DFT-HSE06 predicts that the Oᵢ-Hᵢ associate in InGaZnO₄ (space group P2/m) (Ga and Zn ordered in rows, charge 0, spin 1/2, about C1 symmetry, nucleus: O with 1 Ga at 1.84 Å and 2 Zn at 1.95 to 2.02 Å, 2.33 Å from the atom with the most spin) (remark: this charge is never the stable one) has a ¹⁷O hyperfine coupling (A_xx + A_yy + A_zz)/3 of -57.9 MHz, a ¹⁷O dipolar hyperfine coupling T (A∥ = a_iso + 2T) of -32.0 MHz, a C_Q(¹⁷O) of 3.40 MHz, a quadrupolar asymmetry parameter η_Q of 0.79, a ∫(ρ↑ − ρ↓) dV over the atom's Voronoi cell of 0.188 electrons and a s-orbital spin population in the atom's PAW sphere of 0.008 electrons.